Computed values

r²SCAN with HSE06 band edges predicts that substitutional chlorine on the oxygen site in hexagonal perovskite barium nickelate (remark: further charges may be stable) has a number of unpaired electrons (q = +1) of 0.00 and a number of unpaired electrons (q = 0) of 1.
DFT-HSE06 predicts that substitutional nitrogen on the oxygen site in CeHf3O8 (P-1) (Wyckoff position 2i (0.01, 0.48, 0.12)) has a charge-state transition level (+3/+2) referenced to the VBM of 1.44 eV and a charge-state transition level (+3/+2) under the CBM of 2.48 eV.
DFT-r2SCAN predicts that a random alloy of PdSi1−xSnx (x = 0.75) (Pnma) has a ΔH_mix of 35.6 meV/atom, a solid-solution interaction parameter W of 0.380 eV per shared site, a volumetric mass density of 9.15 g/cm^3 and an excess volume relative to Vegard's law of 0.8 %.
r²SCAN+rVV10 with HSE06 band edges predicts that substitutional arsenic on the selenium site in silicon diselenide (P2_1/c) (reduced coordinates (0.49, 0.19, 0.73), position 4e) has a charge-state transition level (+1/0) referenced to the VBM of 0.61 eV, a charge-state transition level (+1/0) under the CBM of 2.63 eV, a charge-state transition level (0/−1) referenced to the VBM of 1.64 eV and a charge-state transition level (0/−1) under the CBM of 1.60 eV.
r²SCAN with HSE06 band edges gives an interstitial hydrogen atom in silver zinc tin sulfide (I-4) (at the allowed chemical potentials that minimize its formation energy) a formation energy ΔEf with the Fermi level at the center of the bandgap of 1.20 eV.
DFT-HSE06 predicts that the (001) surface of LaY7O12 (C2/c) (ending in O over YO, O and LaY, from the bulk band edges) has an ionization potential of 5.56 eV.
DFT-r2SCAN gives the (110) surface of CuCo4GaS8 (F-43m) (ending in 2 S over 2 Co) a work function Φ of 5.70 eV.
DFT-HSE06 gives Sr on Rb's site in Rb2ZnH4 (Pnma) (site 4c at 0.02 0.25 0.18) a charge-state transition level (+1/−1) referenced to the VBM of 4.78 eV and a charge-state transition level (+1/−1) under the CBM of 0.41 eV.